Within r²SCAN, AlFe5Mn2 (I4/mmm, tetragonal) is found to have a reflectance (450 nm) of 55 %, a reflectance (550 nm) of 64 %, a reflectance (633 nm) of 65 % and a reflectance (650 nm) of 65 %.
Ba4AuZn3 (Pmm2) was studied in r²SCAN, where its interband ε2 (0.5 eV) equals 58, its interband ε2 (0.75 eV) equals 33, its interband ε2 (1 eV) equals 26, its interband ε2 (1.25 eV) equals 24, its interband ε2 (1.5 eV) equals 19 and its interband ε2 (2 eV) equals 12.
ScPSe2S2 (P-1) was studied in r2SCAN+rVV10, where its band centre from the valence band top (filled shells, S 3p) equals -3.05 eV.
MgBa2Se3 (Pnma, orthorhombic) was studied in r2SCAN+rVV10, where its mean electron mass equals 0.47 electron masses.
BiPd5Mg6 (Immm, orthorhombic) was studied in r²SCAN, where its width of hyperbolic range equals 0.00 eV and its mean interband ε2 from 800 to 2500 nm equals 44.
BiTlPo2 (R-3m, rhombohedral) was studied in HSE, where its calculated band gap equals 0.11 eV.
Within r²SCAN, SnPt6Sc5 (Immm, orthorhombic) is found to have a resistivity times mean free path along worst axis of 18.7 ×10⁻¹⁶ Ω m².
Ti2HfC3 (P-3m1, trigonal) was studied in r²SCAN, where its resistivity times mean free path along worst axis equals 25.2 ×10⁻¹⁶ Ω m².
Within r²SCAN, NpCrOSe2 (C2/m, monoclinic) is found to have a plasma frequency of 0.40 eV, a rms Fermi velocity of 0.83 ×10⁵ m/s, a resistivity times mean free path of 299 ×10⁻¹⁶ Ω m², a lowest plasma frequency of 0.32 eV, a highest plasma frequency of 0.47 eV and a resistivity times mean free path along best axis of 224 ×10⁻¹⁶ Ω m².
BaTa2N4 (Cc) was studied in r²SCAN, where its bulk modulus equals 37 GPa.
Within r²SCAN, AuSn2P (R-3m) is found to have an elastic constant (C11) of 116 GPa, an elastic constant (C12) of 41.3 GPa, an elastic constant (C13) of 65.9 GPa, an elastic constant (C33) of 137 GPa, an elastic constant (C44) of 51.8 GPa and an elastic constant (C14) of 16.5 GPa.
Within r²SCAN, KNaSnF6 (Pna21) is found to have a calculated least direct gap of 6.46 eV and a calculated band gap with spin-orbit coupling of 6.42 eV.